* [MoO(C₆H₅O₇)(H₂O)₂]⁰(aq), octahedral, doublet, ligand bound by 1 alcohol O and 2 carboxyl O, protonated at carboxyl O; ligand, in any protonation state: citrate: ωB97M-V/SMD//B3LYP-D4 with 12 explicit outer waters total IAO charge of the explicit outer hydration shell 0.25 e
* aqueous [Ca(C2H4O7P2)(H2O)5]²⁻, pentagonal bipyramidal, singlet, ligand bound by 2 phosphoryl O, protonated at alcohol O; ligand, in any protonation state: 1-hydroxyethane-1,1-diphosphonate: ωB97M-V/SMD//B3LYP-D4 with 12 explicit outer waters total IAO charge of the explicit outer hydration shell -0.68 e